Simulation summary

Pca2_1 HfO<sub>2</sub> (011) slab in vacuum (12 cation layers), polar axis along c, clean surfaces | r2SCAN+rVV10 (remark: this method missed its lab check; it may have no barrier to the lower form; only metastable) | deviation of the cation interplanar spacing d_1,2 from its bulk value (planes indexed from the surface with positive polarization charge) -5.9 % | deviation of the cation interplanar spacing d_2,3 from its bulk value (planes indexed from the surface with positive polarization charge) 10.4 % | deviation of the cation interplanar spacing d_3,4 from its bulk value (planes indexed from the surface with positive polarization charge) -14.6 % | deviation of the cation interplanar spacing d_4,5 from its bulk value (planes indexed from the surface with positive polarization charge) 7.8 % | deviation of the cation interplanar spacing d_5,6 from its bulk value (planes indexed from the surface with positive polarization charge) -1.7 % | deviation of the cation interplanar spacing d_6,7 from its bulk value (planes indexed from the surface with positive polarization charge) 2.6 %